DFT results

Crystal	Space group	Method	Result
RbTlPu2Cl8	P2/m, No. 10	r²SCAN+rVV10	computed smallest valence-to-conduction band separation at the same k-point 1.10 eV; computed band gap with SOC 0.88 eV
Ag2V3SeS6	Amm2, No. 38	hybrid DFT (HSE06)	computed smallest valence-to-conduction band separation at the same k-point 0.93 eV
Fr2NaEuF6	Fm-3m, No. 225	hybrid DFT (HSE06)	computed smallest valence-to-conduction band separation at the same k-point 5.19 eV
Cu2IrO5	C2/c, No. 15	hybrid DFT (HSE06)	computed smallest valence-to-conduction band separation at the same k-point 0.68 eV